K₃MgCd₂F₉ (#164) / DFT-PBEsol (remark: doubtful: the cell and its end members may not have kept one structure) / mixing energy relative to KMgF₃ and KCdF₃ in the Pm3̄m structure 1.266 meV atom⁻¹
K3Mg2CdF9 (P-3m1) / DFT (r2SCAN) / mixing energy relative to KMgF₃ and KCdF₃ in the Pm3̄m structure 0.666 meV atom⁻¹